Computed values

Compound; Case; Method; Remark; Result
baddeleyite-type hafnium oxide; pair made of a vacancy on the O sublattice and a Sc-on-Hf substitution, on the O site with 4 Hf neighbours at a mean 2.20 Å, net spin 1 μB at charge 0 and 0 μB at charge -1, in a metastable form at charge 0; HISS; this method missed its lab check; "acceptor ionization energy (0/−1) 4.65 eV; (0/−1) thermodynamic transition level below the conduction band edge 1.92 eV"
reaction of Si(OH)3-OH with OH⁻ in water that cleaves its Si-O bond; 4 further explicit waters, etchant at 1 mol/L, associative path; ωB97M-V/C-PCM//B3LYP-D4; "this method missed its lab check; the change with temperature is unreliable"; log10 of the Eyring rate constant per bond (s⁻¹) at 80 °C and 1 M etchant 5.5